With rev-vdW-DF2//r2SCAN+rVV10, we obtain for the reaction H* + H* → H2(g) (recombinative desorption) at the two atoms of one dimer (Si-H and Si-H) on H-covered Si(001)-2×1, calculated in a cell of four dimers (in-plane supercell area 1.18 nm²) (remark: r2SCAN+rVV10 missed its lab check on barriers) an activation energy of 2.52 eV and a reverse reaction barrier relative to the adsorbed product state of 0.61 eV.
With RPBE//r2SCAN+rVV10, we obtain for the reaction O-Hf(NEt2)3* → O-HfH(NEt2)2* + EtN=CHMe (β-hydride elimination; following O-H* + Hf(NEt2)4 → O-Hf(NEt2)3* + HNEt2; the grafted Hf is bonded to one O and one OH of the surface) on OH-terminated α-cristobalite SiO2(101), 4.9 single SiOH/nm² (in-plane supercell area 1.63 nm²) (remark: not checked against measurements) an activation energy of 1.63 eV.
With RPBE//r2SCAN+rVV10, we obtain for the reaction Cl* + H* → HCl(g) (recombinative desorption) at neighbouring atoms of two dimers in one row (Si-Cl and Si-H) on otherwise clean pseudomorphic Si0.5Ge0.5(001)-2×1 on Si (−2.0% in-plane strain) (in-plane supercell area 2.36 nm²) (remark: r2SCAN+rVV10 missed its lab check on barriers; one random arrangement of the alloy; the saddle may be that of another motion) an activation energy of 2.07 eV, a reverse reaction barrier relative to the adsorbed product state of 0.05 eV and an overall energy barrier including desorption (largest rise from any state to a later one) of 2.07 eV.
With HSE06-D3(BJ)//r2SCAN+rVV10, we obtain for the reaction N-ZrCl3* + NH3 → N-ZrCl2(NH2)* + HCl (co-reactant's ligand exchange; following N-H* + ZrCl4 → N-ZrCl3* + HCl; the grafted Zr is bonded to one N and three NH2 of the surface) on β-Si3N4(0001) with 6.0 NH2 and 6.0 NH per nm² (1.50 nm² cell) (remark: r2SCAN+rVV10 missed its lab check on barriers; the saddle may be that of another motion) a barrier height referenced to the adsorbed state of 1.43 eV, a relative energy of the transition state (zero = separated reactants) of 0.93 eV, a reverse barrier height with respect to an intermediate of 1.21 eV and an overall energy barrier including desorption (largest rise from any state to a later one) of 1.88 eV.